DFT results

crystal	space group	system	method	remark	result
otherwise uncovered (11-20) surface of GaN	-	reaction H2O(g) + C2H5* → OH* + C2H6(g) (exchange with a surface group; the molecule's H atom bonds to the surface group's C atom, and the rest of the molecule stays on the surface) at a surface Ga atom, H bonded to a neighbouring N, A = 1.14 nm² per cell	RPBE//r2SCAN+rVV10	not checked against measurements; the path ends above the lowest product, and the step's own rise may be far lower	overall energy barrier including desorption (largest rise from any state to a later one) 1.40 eV
zinc blende cadmium(II) telluride	-	Ge_Cd defect	HSE06 hybrid DFT	-	distance between Ge and its nearest neighbor Te in the +2 charge state 2.64 Å; Δr(Ge) from the lattice site, q = +2 0.01 Å; distance between Ge and its nearest neighbor Te in the +1 charge state 2.74 Å; Δr(Ge) from the lattice site, q = +1 0.08 Å
HfO2	Pca21	Ta on Hf's site, charge -1, spin 1, about C1 symmetry	HSE06 hybrid DFT	the electron may be partly the host's own	summed spin population Σρ(Hf) 0.16 electrons; summed spin population Σρ(O) 0.50 electrons; summed spin population Σρ(Ta) 1.34 electrons
Hf(NH₂)(HF)F* fragmentation step giving Hf(NH₂)F* + HF* on a HfN(100) slab with an Hf/N mixed termination	-	-	optB88-vdW//rev-vdW-DF2	the same calculation in rev-vdW-DF2 missed its lab check; freeing the products takes more than this barrier; a reactant or product has no intact minimum	activation barrier relative to the adsorbed reactant 0.24 eV
gas-phase dissociative ionization e⁻ + SnCl(NMe2)2 → SnCl(NMe2) + NMe2⁺ (rearranged) + 2 e⁻	-	-	B2GP-PLYP-D3(BJ)//ωB97X-D3(BJ)	not checked against measurements	minimum energy thermochemically required for the reaction at 0 K 6.39 eV
clean (-111) face of ZrO₂ in the monoclinic phase	-	Si atom (bonded to 2 H and 2 N, and to O of the surface) of intact adsorbed SiH2(NHtBu)2, θ = 0.75 nm⁻²	r2SCAN ΔSCF on r2SCAN+rVV10 geometries	not checked against measurements	core-level Si 2p3/2 binding-energy shift (relative to Si bonded to 2 H and 2 N in gaseous SiH2(NHtBu)2) 0.28 eV; initial-state part of the Si 2p3/2 shift (relative to Si bonded to 2 H and 2 N in gaseous SiH2(NHtBu)2) 1.74 eV; final-state (screening) part of the Si 2p3/2 shift (relative to Si bonded to 2 H and 2 N in gaseous SiH2(NHtBu)2) -1.46 eV
(111) surface of silicon with one F atop every top-layer Si atom	-	etch step (*Si)SiF3 + Br(g) → *Si• + SiBrF3(g) (Br• breaking the last Si-Si back bond; once the site has reacted with 2 F2), cell area 1.15 nm²	RPBE//r2SCAN+rVV10	not checked against measurements; an adsorbed atom starts beneath the surface	E_des of the gaseous product -0.30 eV
ordered Ga₀.₇₅Al₀.₂₅P	P-43m, No. 215	Hf_Al defect, alloy with ordered site occupancies	r2SCAN with HSE06 band edges	spin-orbit coupling matters here, and is left out; less sure for a partly filled d or f shell; this method missed its lab check	charge-state transition level (+1/0) referenced to the VBM 1.68 eV; charge-state transition level (+1/0) under the CBM 0.61 eV; charge-state transition level (0/−1) referenced to the VBM 2.13 eV; charge-state transition level (0/−1) under the CBM 0.16 eV
corundum (aluminum(III) oxide)	-	Ca_Al–Hᵢ pair, ground-state structure at each charge state q	DD-r2SCAN	the supercell may bias an open shell's anisotropy; not checked against measurements	P_min (q = +2, E_F at VBM), lowest principal value of the elastic dipole tensor P_ij (P > 0 for expansion) 17.4 eV; intermediate principal double-force moment of the defect (elastic dipole, positive = expansive), charge +2, Fermi level at the top of the valence band 26.6 eV; P_max(q = +2, E_F = E_VBM), largest eigenvalue of the elastic dipole tensor (positive = expansion) 42.4 eV
BiSbTe3	P2/m	Pb on Bi's site, an ordered alloy	HSE06 hybrid DFT	this method missed its lab check	highest stable defect charge state 0.00 e; lowest stable charge state -1 e
In-doped Σ13 (31-40)[0001] symmetric tilt grain boundary in hcp Ru	-	solute on the Ru site 2.5 Å away from the interface plane, boundary area of 0.83 nm² per solute atom	r2SCAN meta-GGA	this method missed its lab check	solute binding energy relative to a substitutional site in bulk Ru, negative if bound -0.64 eV
amorphous In-Zn oxide (In:Zn = 1:3)	-	O atom (neighbours Zn at 1.89 Å (which has 3 O), Zn at 2.07 Å (4 O), In at 2.17 Å (6 O), In at 2.26 Å (5 O); 2.56 Å from the defect) at an O vacancy (charge +2; the missing O was bonded to 1 In and 3 Zn; nearest metals Zn at 2.2 Å, Zn at 2.2 Å, In at 2.6 Å, Zn at 2.6 Å and Zn at 3.5 Å)	HSE06 ΔSCF on r2SCAN geometries	not checked against measurements; a learned potential made the glass; without the cell's charged background, about 0.2 eV higher per unit of positive charge	O 1s binding energy relative to the average for oxygen in the defect-free film 0.57 eV
bare GaAs(110)	-	F atom (bonded to C; 2.3 Å above the adsorbate-free surface's top heavy atom; one of 3 alike) of intact adsorbed hexafluoroacetylacetone (enol), coverage 0.74 per nm²	HSE06 ΔSCF on r2SCAN+rVV10 geometries	not checked against measurements	F 1s binding energy shift with respect to F bonded to C in Hhfac vapor, average of 3 like atoms -1.93 eV
aqueous oxidation of the Si-Sb bond of SiH2(OH)-SbH2 (a cluster model of antimony-doped silicon) by H2O2 with HCl	-	multi-step oxidation pathway, 3 extra explicit waters, 1 mol L⁻¹ pre-associated etchant	r2SCAN-D4/SMD//B3LYP-D4	this method missed its lab check	Gibbs free energy of activation ΔG‡ at 25 °C for the greatest climb from the reactants or any previously reached minimum 55.6 kJ/mol; log10 of the pseudo-first-order Eyring rate constant per bond in s⁻¹ at 25 °C and 1 mol/L preassociated etchant 3.1
titanium disilicide	Fddd, No. 70	Mg randomly substituted for Ti, 2.9 defects per 100 lattice sites, i.e. 9% of the Ti sublattice	GGA-PBEsol	-	density of states at the Fermi level 0.37 states/(eV atom)
Ge atom inserted into amorphous Si₄O₅N₂	-	averaged over the lowest-energy site in each cell	DD-PBE0 on r2SCAN geometries	not checked against measurements; a learned potential made the glass	charge-state transition level (+2/0) referenced to the VBM 3.33 eV